crystal, space group, system, method, result
orthorhombic VNiGe (001) surface, "Pnma, orthorhombic", 14.0 Å thin film, WC, density of states within about 0.2 eV of the Fermi level 0.863 states/eV per atom
rhombohedral CoNi3Cu3 (11-20) surface, "R3m, rhombohedral", 4.9 Å thin film, r²SCAN, density of states within about 0.2 eV of the Fermi level 0.693 states/eV per atom; spin polarisation near the Fermi level -49.86 %; largest spin moment on one atom 2.096 μB
TiNi2Al5, -, "(100) film, thickness t ≈ 8 Å (ordered-cell indices), Si substitution at the outermost Al sites", HSE06, density of states within about 0.2 eV of the Fermi level 0.340 states/eV per atom
Sr4RhAg2, -, "(110) film, thickness t ≈ 13 Å (ordered-cell indices), Na substitution at the outermost Sr sites", r²SCAN, density of states within about 0.2 eV of the Fermi level 0.585 states/eV per atom